Simulation summary

diffusion of the Ge interstitial or interstitialcy along the Σ5 (001) twist grain boundary in diamond-cubic Si, net charge 0 e
functional: GGA-PBEsol
remark: not checked against measurements
segregation energy from the same defect in bulk Si (negative if bound): -1.37 eV